Calculated properties

DFT (r2SCAN) predicts that KCsCl₂ (No. 123) (remark: doubtful: it includes the strain energy of another functional's geometry) has an alloy formation enthalpy from the Fm3̄m parent compounds KCl and CsCl of 47.42 meV atom⁻¹.